Simulation summary

optB88-vdW run on CuTe2 (Pa-3, No. 205), point defect Cu(Te)^{×}, Te-rich environment, 24 atoms per supercell (remark: doubtful: it includes the strain energy of another functional's geometry) finished: E_form = 0.81 eV
GGA-PBE run on Ti5CN4 (R-3m), neutral N vacancy (site 2 of 2), 40-atom cell, from the pure elements (remark: doubtful: it includes the strain energy of another functional's geometry) finished: E_form = 2.92 eV
DFT-LDA run on K3TaSb2O9 (P-3m1, No. 164), point defect V(O)^{×} (next to 1 Sb and 1 Ta), pure-element reservoirs, 30-atom supercell finished: E_form = 3.75 eV
GGA-PBEsol run on GaAl7N8 (Pmm2, No. 25), point defect V(Al)^{×} (site 2 of 5), pure-element reservoirs, 32-atom supercell finished: E_form = 9.42 eV